Simulation summary

compound & space group & method & remark & energy of mixing from PtPd3Te8 and PtPd3Se8 in the C2/m structure [meV/atom] \\
\hline
PtPd$_3$Te$_5$Se$_3$ & P1, No. 1 & PET-MAD-S 1.6 (machine-learned potential) & doubtful: it includes the strain energy of another functional's geometry & 0.818 \\